Relaxed structures from a DFT study of an N vacancy near the interface of Si3N4 on GaN(1-100)

They can include metastable forms and reference structures, such as a clean host or a free molecule. Learned potentials proposed many of the starting structures, and made any amorphous part.

A periodic cell (Ga160H36N299Si100, charge -3), relaxed in HSE06:
595
Lattice="12.7344 10.3688 0 -12.7344 10.3688 0 -0.7444 -0.0573 24.4299" pbc="T T T"
H 7.734 9.931 0.015
Ga -8.014 12.928 0.172
Ga -1.762 2.451 0.533
Ga -1.786 12.815 0.534
Ga 4.691 12.763 0.463
Ga 7.799 12.948 0.46
Ga -4.96 12.996 0.458
N 4.569 14.826 0.528
Ga 1.519 2.573 0.648
N 1.238 4.58 0.629
N -11.287 9.623 0.604
N 1.428 9.63 0.637
N -1.907 4.455 0.736
N -5.036 4.597 0.693
N -1.883 9.684 0.695
N 10.877 9.702 0.704
Ga 1.491 12.878 0.671
N -1.87 14.83 0.747
N 1.308 14.941 0.693
N -4.936 14.977 0.728
N -7.985 9.674 0.825
Ga -8.174 7.747 0.917
Ga -1.882 7.717 0.922
Ga 1.307 7.695 0.898
Ga 4.525 7.673 0.879
N 4.758 9.671 0.88
Ga -1.88 18.102 0.929
Ga 1.297 18.072 0.898
Ga -5.013 7.71 0.95
Ga 7.728 7.732 1.003
N -4.958 9.645 0.967
N 7.803 9.678 0.999
Ga 3.041 5.161 1.496
Ga -0.18 10.337 1.517
Ga 12.574 10.355 1.514
N -3.381 12.317 1.546
N 9.362 12.328 1.549
N -6.488 12.361 1.535
N -0.165 1.93 1.551
Ga 6.112 5.212 1.646
Ga 3.051 10.303 1.649
Ga -9.669 10.392 1.614
N -9.623 12.325 1.591
N -0.18 12.294 1.561
N 3.113 12.288 1.623
N 6.268 12.354 1.589
Ga 2.962 15.503 1.569
Ga -3.444 5.137 1.722
Ga -0.272 5.153 1.66
Ga -3.377 10.385 1.725
Ga 9.385 10.391 1.745
Ga -3.416 15.522 1.737
Ga -0.273 15.519 1.683
Ga 6.113 15.49 1.677
N 2.925 17.453 1.747
N -6.623 7.056 1.827
N -0.314 7.108 1.839
N 2.88 7.171 1.812
Ga 6.233 10.403 1.808
Ga -6.515 10.452 1.755
N -0.294 17.479 1.844
N -3.447 7.075 1.868
N 6.134 7.17 1.88
N -3.413 17.465 1.896
Ga -0.19 2.558 3.421
Ga 3.034 2.605 3.409
N -0.205 9.73 3.431
Ga -3.394 12.939 3.431
Ga -0.208 12.918 3.432
Ga 9.356 12.936 3.442
Ga -6.56 12.976 3.386
N 2.979 14.887 3.441
N -0.19 20.096 3.424
N -3.422 4.507 3.542
N -0.24 4.509 3.501
N 2.945 4.539 3.487
N -9.742 9.708 3.457
N -3.377 9.72 3.549
N 2.986 9.735 3.514
Ga 3.031 12.928 3.451
Ga 6.192 12.94 3.455
N -6.591 14.912 3.503
N -0.231 14.873 3.513
N 6.136 14.883 3.508
Ga -6.599 7.763 3.601
Ga -3.416 7.758 3.634
Ga -0.243 7.765 3.605
Ga 2.937 7.761 3.588
Ga 6.13 7.791 3.639
N -6.564 9.721 3.563
N 9.374 9.732 3.569
N 6.18 9.757 3.627
N -3.408 14.879 3.557
Ga -0.241 18.139 3.612
Ga 2.95 18.119 3.555
Ga 9.325 7.765 3.657
N -1.781 1.941 4.393
N 1.409 1.944 4.371
Ga -1.812 5.153 4.445
Ga 1.376 5.158 4.402
Ga 4.532 5.174 4.397
Ga -11.336 10.367 4.365
Ga -8.172 10.375 4.417
Ga -4.976 10.373 4.447
Ga -1.77 10.356 4.415
Ga 1.378 10.361 4.387
Ga 10.985 10.361 4.422
N -8.132 12.319 4.393
N -4.978 12.32 4.393
N -1.794 12.306 4.394
N 1.401 12.317 4.38
N 4.602 12.324 4.428
N 7.779 12.321 4.42
Ga -5.018 15.539 4.444
Ga 1.381 15.517 4.398
Ga 4.543 15.53 4.423
Ga -5.01 5.162 4.452
N -8.201 7.114 4.488
N -5.018 7.113 4.521
N -1.829 7.109 4.53
N 1.344 7.118 4.507
N 4.529 7.133 4.517
N 7.727 7.126 4.542
Ga 4.558 10.372 4.459
Ga 7.781 10.373 4.482
Ga -1.814 15.521 4.458
N -1.811 17.479 4.54
N 1.369 17.476 4.479
Ga 1.394 2.576 6.221
N -11.349 9.711 6.223
N 1.374 9.717 6.244
Ga 1.388 12.938 6.236
Ga -8.156 12.96 6.231
Ga -4.987 12.95 6.244
Ga -1.789 2.566 6.251
N -5.008 4.527 6.291
N -1.822 4.516 6.293
N 1.369 4.525 6.273
N 4.558 4.54 6.27
Ga -1.825 7.749 6.336
Ga -8.187 7.766 6.305
Ga -5.01 7.762 6.329
Ga 1.36 7.753 6.311
Ga 4.543 7.762 6.325
Ga 7.729 7.759 6.346
N -8.183 9.721 6.256
N -4.982 9.717 6.272
N -1.783 9.709 6.264
N 4.549 9.725 6.292
N 7.763 9.719 6.301
N 10.963 9.71 6.269
Ga -1.798 12.932 6.251
Ga 7.758 12.948 6.269
Ga 4.579 12.953 6.267
N -5.003 14.897 6.29
N -1.812 14.882 6.301
N 1.387 14.892 6.258
N 4.557 14.904 6.275
Ga -1.816 18.118 6.344
Ga 1.374 18.122 6.294
N -0.19 1.928 7.189
Ga -0.216 5.145 7.197
Ga -6.592 5.171 7.218
Ga -3.418 5.152 7.218
Ga 2.967 5.163 7.191
Ga 6.14 5.169 7.21
N -6.604 7.126 7.241
N -3.428 7.106 7.244
N -0.231 7.103 7.232
N 2.949 7.12 7.234
Ga -12.915 10.344 7.182
Ga -3.383 10.348 7.163
Ga -0.197 10.342 7.19
Ga 9.366 10.348 7.175
Ga -9.775 10.361 7.163
Ga -6.584 10.369 7.151
Ga 2.951 10.357 7.183
Ga 6.155 10.364 7.17
N -9.752 12.315 7.177
N -6.575 12.321 7.2
N -3.391 12.302 7.188
N -0.197 12.298 7.192
N 2.977 12.316 7.193
N 6.165 12.322 7.216
N 9.355 12.304 7.197
Ga -3.418 15.518 7.218
Ga -0.208 15.512 7.194
Ga 2.97 15.533 7.202
N -0.211 17.469 7.221
N 2.959 17.487 7.22
N 6.133 7.126 7.254
N -3.415 17.473 7.251
Ga -0.189 2.542 9.044
Ga -3.385 2.559 9.047
N -0.217 4.493 9.04
N 2.981 4.539 9.049
Ga -0.246 7.731 9.049
Ga -9.778 7.762 9.04
Ga 2.95 7.761 9.049
N -9.771 9.718 9.003
N -6.582 9.732 8.969
N -3.392 9.688 8.98
N -0.186 9.689 9.032
N 2.958 9.719 9.019
N 6.153 9.733 8.984
N 9.35 9.688 8.989
Ga -3.391 12.927 9.04
Ga -0.193 12.909 9.049
Ga -9.75 12.959 9.019
Ga 2.982 12.958 9.036
N -0.206 14.861 9.036
Ga -0.235 18.099 9.04
N -0.176 20.056 9.024
N -3.443 4.508 9.063
Ga -3.45 7.732 9.073
Ga -6.601 7.776 9.069
Ga 6.133 7.774 9.077
Ga -6.571 12.969 9.051
Ga 6.165 12.968 9.067
N -6.589 14.911 9.058
N -3.438 14.875 9.063
N 2.985 14.908 9.055
N 6.145 14.912 9.062
Ga -3.444 18.099 9.076
N -1.849 7.053 9.945
Ga -1.804 10.293 9.911
Ga 10.941 10.294 9.907
Ga -8.166 10.406 9.864
Ga -4.98 10.356 9.868
Ga 4.566 10.405 9.874
Ga 7.758 10.356 9.873
Ga -1.822 15.466 9.947
N -1.835 17.42 9.935
N 1.358 17.466 9.947
N -1.785 1.881 9.971
N 1.422 1.912 9.987
Ga -1.828 5.098 9.951
Ga 1.376 5.136 9.958
Ga -5.025 5.159 10.043
Ga 4.573 5.179 10.005
N -8.199 7.132 9.983
N -5.041 7.111 10.038
N 1.348 7.098 9.955
N 4.533 7.133 9.986
N 7.697 7.111 10.036
Ga -11.332 10.327 9.985
Ga 1.394 10.326 9.995
N -1.789 12.249 9.97
N -4.974 12.318 9.992
N 1.417 12.282 9.997
N 7.764 12.321 9.999
N -8.179 12.364 10
N 4.555 12.366 10.012
Ga -5.025 15.527 10.037
Ga 1.379 15.504 9.965
Ga 4.576 15.548 10.015
N -4.98 9.685 11.636
N 7.755 9.687 11.637
N -8.121 9.78 11.638
N 4.61 9.781 11.646
N -1.794 9.586 11.693
N 10.949 9.588 11.687
Ga -1.765 2.457 11.829
Ga 1.457 2.524 11.83
N -1.844 4.399 11.755
N 1.398 4.468 11.781
Ga -1.907 7.642 11.768
Ga 1.294 7.734 11.761
Ga -8.251 7.823 11.784
Ga 4.482 7.823 11.788
Ga -1.765 12.827 11.829
Ga 1.456 12.892 11.841
N -1.835 14.769 11.752
N 1.403 14.837 11.79
Ga -1.898 18.013 11.756
Ga 1.298 18.102 11.753
N -5.081 4.547 11.907
N 4.598 4.615 11.871
Ga -5.085 7.762 11.896
Ga 7.649 7.762 11.893
N -11.3 9.691 11.85
N 1.427 9.693 11.858
Ga -8.173 13.039 11.862
Ga -4.939 12.964 11.854
Ga 4.563 13.037 11.877
Ga 7.795 12.961 11.862
N -5.08 14.915 11.9
N 4.607 14.986 11.883
Ga -6.512 10.414 12.543
N -0.308 6.958 12.636
Ga -3.382 10.142 12.625
Ga 9.357 10.142 12.618
Ga 6.222 10.406 12.551
N -6.565 12.336 12.642
N -0.3 17.328 12.629
N -0.1 1.85 12.745
Ga -0.241 4.959 12.704
N 2.851 7.096 12.709
Ga -12.963 10.246 12.743
N 6.171 12.331 12.652
Ga -0.241 15.326 12.714
N -3.458 17.309 12.743
N 2.854 17.466 12.708
Ga -3.41 4.95 12.798
Ga 2.937 5.162 12.762
N -3.47 6.936 12.77
Ga -0.233 10.246 12.752
Ga -9.6 10.331 12.761
Ga 3.131 10.328 12.77
N -3.357 12.099 12.789
N 9.378 12.1 12.792
N -0.101 12.222 12.755
Ga -3.408 15.326 12.787
Ga 2.942 15.531 12.769
N -6.736 7.369 12.933
N 6 7.366 12.925
Ga -6.619 5.298 13.045
Ga 6.104 5.294 13.028
N -9.704 12.293 12.97
N 3.03 12.294 12.981
H -6.576 12.519 13.645
H 6.164 12.508 13.656
N -8.895 9.16 14.133
N 3.834 9.158 14.133
H -0.765 9.875 14.144
H -0.756 20.247 14.138
Si -10.067 7.976 14.234
Si 2.67 7.968 14.243
N -3.785 9.187 14.206
N 8.955 9.185 14.19
N -0.334 4.036 14.339
Si -0.301 7.414 14.305
Si -0.3 17.782 14.296
N -3.458 3.865 14.377
N 3.146 4.339 14.411
Si -3.464 7.532 14.448
Si -7.283 8.549 14.352
Si 5.441 8.542 14.362
N -6.368 9.966 14.368
N 6.367 9.954 14.373
N -3.429 14.241 14.364
N -0.33 14.411 14.356
N 3.172 14.708 14.416
Si -3.462 17.898 14.424
Si -0.111 2.378 14.453
Si 9.57 12.544 14.519
Si -3.156 12.553 14.512
Si -0.11 12.753 14.465
N 1.055 8.435 14.617
Si -9.831 13.025 14.645
N 1.054 18.808 14.615
Si 2.906 13.026 14.656
N -1.858 17.872 14.949
N -1.859 7.508 14.964
N -6.747 15.348 14.954
N 6.013 15.361 14.991
N -1.572 1.767 15.116
N -1.57 12.137 15.121
Si -4.864 10.037 15.189
Si 7.875 10.012 15.19
N 1.394 2.127 15.38
N 0.277 6.278 15.424
N 1.394 12.519 15.396
N 0.284 16.646 15.413
N -4.326 16.669 15.421
Si 4.451 4.423 15.527
N -4.325 6.309 15.489
Si 4.475 14.778 15.532
H -1.563 0.858 15.559
H -1.562 11.229 15.565
N -4.152 11.589 15.628
N 8.582 11.566 15.634
N 2.871 7.138 15.703
N -7.17 7.569 15.746
N 5.545 7.55 15.739
N 2.869 17.516 15.698
Si -0.389 4.818 15.837
N -8.474 13.017 15.797
N 4.265 13.013 15.812
Si -3.564 15.05 15.844
Si -3.579 4.659 15.865
Si -0.381 15.193 15.86
H -1.808 17.652 15.936
Si -5.986 6.304 16.035
Si 6.744 6.279 15.983
H -1.799 7.293 15.952
Si 1.27 7.433 16.106
Si 1.263 17.804 16.099
N -1.983 4.855 16.507
N -5.057 9.044 16.549
N 7.695 9.001 16.53
H -5.412 13.88 16.45
H 7.302 13.868 16.501
N -1.977 15.236 16.523
H 6.733 8.693 16.636
Si -8.543 7.106 16.696
Si 4.176 7.105 16.743
H -6.034 8.807 16.686
N -4.492 3.521 16.891
N -10.54 10.446 16.893
N 2.212 10.465 16.866
N -4.482 13.918 16.863
N 4.231 5.343 17.002
N 4.264 15.733 16.986
Si 1.603 1.726 17.128
H 1.551 4.825 17.098
Si 1.613 12.107 17.145
H 1.57 15.213 17.106
N 0.611 4.458 17.197
N 0.627 14.866 17.233
Si 8.62 12.196 17.313
Si -4.089 12.25 17.304
Si -8.327 12.599 17.465
Si 4.415 12.584 17.481
N 0.779 8.016 17.571
H -2.849 9.789 17.584
N 0.756 18.362 17.572
N 6.654 6.173 17.749
H 9.854 9.664 17.728
Si 1.02 9.722 17.838
N -6.136 6.257 17.888
Si -11.727 9.693 17.864
N -0.713 9.939 17.939
N -0.723 20.284 17.942
Si 8.45 9.368 17.995
Si -4.222 9.475 17.956
N -7.973 10.95 17.996
N 4.761 10.95 18.046
Si -1.889 5.33 18.124
N -8.891 8.089 18.08
N 3.812 8.075 18.115
Si -9.326 9.83 18.093
Si 3.409 9.804 18.106
N -9.903 12.87 18.121
N 2.837 12.884 18.136
Si -1.913 15.711 18.144
N 0.206 1.954 18.233
Si 5.428 5.072 18.196
N 5.62 13.645 18.23
N -2.668 2.073 18.284
N -1.815 7.02 18.332
N -5.018 11.041 18.304
N 7.693 10.972 18.311
N 0.224 12.364 18.267
N -2.646 12.475 18.291
N -7.138 13.635 18.252
Si 5.37 15.446 18.253
N -1.896 17.407 18.327
Si -0.645 8.212 18.504
Si -0.693 18.56 18.484
Si -1.26 1.014 18.707
Si 0.328 3.649 18.677
Si -1.243 11.405 18.72
Si 0.357 14.063 18.724
H 2.345 16.544 18.843
H 2.473 6.129 18.889
N -3.413 5.125 18.977
N 8.296 7.973 18.976
N -4.273 8.07 18.95
Si -6.56 10.672 19.022
N -3.426 15.472 19
Si 6.168 10.583 19.061
N -1.188 4.178 19.205
N -10.661 9.821 19.229
N 2.048 9.914 19.207
N -1.17 14.589 19.238
Si -5.877 7.516 19.271
Si -2.789 3.495 19.406
Si -3.198 6.835 19.399
Si 6.65 7.362 19.374
N -6.686 9.024 19.416
Si -2.777 13.875 19.437
Si -3.288 17.192 19.409
Si 3.42 17.356 19.41
N 5.96 8.954 19.472
Si 3.452 6.934 19.623
N 5.121 6.04 19.679
N 4.767 16.213 19.708
Si 2.747 2.929 19.831
N 1.494 4.126 19.844
H -5.21 4.325 19.892
Si 5.804 13.112 19.903
Si 2.757 13.251 19.857
N 1.564 14.533 19.908
H -5.211 14.695 19.899
Si -7.002 13.209 19.955
N -0.116 8.404 20.097
N -0.154 18.724 20.082
H -7.359 8.947 20.174
H 5.21 8.94 20.162
N -1.692 10.819 20.37
N 11.062 10.825 20.37
Si -11.255 8.914 20.523
Si 1.517 9.023 20.542
N 6.004 11.522 20.525
N -6.826 11.579 20.488
N 4.322 13.633 20.479
N -8.475 13.846 20.486
N -5.75 14.176 20.59
N 6.982 14.167 20.578
N -9.924 7.807 20.807
N 2.878 8.056 20.837
N -3.252 2.818 20.944
H -0.604 3.326 20.934
N -2.744 6.883 21.01
N -5.832 7.206 20.987
N -10.54 12.17 20.972
N 2.154 12.191 21.027
N -3.266 13.197 20.961
H -0.638 13.71 20.99
N -2.777 17.279 21.007
N 6.937 7.235 21.113
Si 4.774 15.154 21.109
Si 4.747 4.985 21.194
H -2.033 6.175 21.214
Si -0.833 9.523 21.19
H -2.033 16.605 21.198
Si -0.86 19.866 21.175
Si 1.725 5.046 21.32
N 3.257 5.759 21.273
H -5.719 6.244 21.262
H 7.054 6.284 21.427
H -9.803 11.638 21.421
N -0.568 2.52 21.547
H 2.86 11.604 21.45
Si 1.742 15.327 21.467
Si -2.063 1.711 21.569
Si -2.105 12.069 21.569
N -0.614 12.871 21.554
N -12.037 9.771 21.807
N 0.711 9.849 21.828
Si -4.72 13.601 21.891
Si 8.04 13.576 21.883
N 3.346 15.553 21.879
Si 1.046 2.335 22.124
N 1.071 6.381 22.247
Si 0.973 12.658 22.17
Si -6.842 11.345 22.274
Si 5.885 11.359 22.322
H -1.16 3.875 22.439
Si 2.703 7.185 22.393
Si -2.922 7.819 22.391
Si -5.766 8.24 22.434
N 1.157 16.737 22.354
Si -2.974 18.203 22.398
Si 6.944 8.27 22.512
N -1.736 9.054 22.54
H -1.188 14.272 22.475
Si 2.612 17.795 22.501
N -1.76 19.424 22.531
N 1.362 3.951 22.566
N -4.195 9.011 22.645
N -6.962 9.536 22.636
N 8.52 9.052 22.702
N 5.753 9.59 22.716
N 1.196 14.272 22.659
N -7.279 15.209 22.742
N 5.585 15.207 22.672
N -4.276 4.588 22.846
N -1.267 4.82 22.818
N -5.616 12.444 22.896
N 7.127 12.458 22.915
N -4.325 14.985 22.854
N -1.299 15.216 22.854
N -10.049 9.143 23.096
N 2.712 9.092 23.184
N -8.312 11.538 23.196
N -2.581 11.678 23.206
N 10.176 11.694 23.202
N 4.426 11.613 23.312
Si 0.374 5.166 23.361
Si -2.884 10.01 23.393
Si 1.277 10.044 23.409
Si 9.852 10.027 23.401
Si -11.494 10.092 23.373
Si 0.318 15.548 23.424
Si 4.078 15.641 23.429
Si -5.729 5.312 23.514
Si -8.533 9.871 23.493
N -11.651 11.777 23.543
Si -2.755 5.138 23.56
N -5.821 7.007 23.638
Si 4.171 9.897 23.556
N 1.089 11.746 23.585
Si -2.812 15.526 23.572
Si -5.833 15.692 23.554
N 3.598 6.609 23.741
N -2.818 6.801 23.726
N -8.99 6.902 23.672
N 6.885 7.032 23.703
N -2.839 17.19 23.736
H 0.103 6.872 24.038
Si 4.08 4.903 24.147
H 0.022 17.183 24.082
H -5.751 9.845 24.412
